Simulation summary

Task: estimate the hybrid DFT (HSE06) result for Nb2W5 in R-3m (biaxially strained by +1% in the (0001) plane, cell otherwise fixed) (remark: doubtful: differences from other cells or methods may come from unequal k-meshes, smearings or other settings).
Answer: mean in-plane stress, positive in tension 5.959 GPa

Q: What does r2SCAN+rVV10 give for rhombohedral BaBiO3 (+1.5% (11-20) biaxial strain)?
A: The mean in-plane stress, positive in tension is 2.000 GPa.

Q: What does r2SCAN+D3(BJ) give for orthorhombic Sb2Se3 in Pnma (-3% biaxial strain in the (010) plane)?
A: The mean in-plane stress, positive in tension is -1.561 GPa.

Task: estimate the DFT (LDA) result for Sn6STe5 in P-3m1 (-4.5% biaxial strain in the (10-10) plane).
Answer: mean in-plane stress, positive in tension -3.095 GPa

Task: estimate the r2SCAN+rVV10 result for Sb2S2Se in R-3m (biaxially strained by -2.25% in the (0001) plane, cell otherwise fixed).
Answer: mean in-plane stress, positive in tension -3.150 GPa

Q: What does TM give for Ga2AlNP2 in P3m1 (+3% biaxial strain in the (0001) plane, other dimensions held)?
A: The mean in-plane stress, positive in tension is 6.326 GPa.

Task: estimate the r2SCAN+D3(BJ) result for Mo3SSe4Te in Cm (-3.6% (100) biaxial strain).
Answer: mean in-plane stress, positive in tension -5.297 GPa

Task: estimate the DFT (PBEsol) result for Sr6S5Se in C2/m (biaxially strained by +2.25% in the (001) plane, cell otherwise fixed).
Answer: mean in-plane stress, positive in tension 2.461 GPa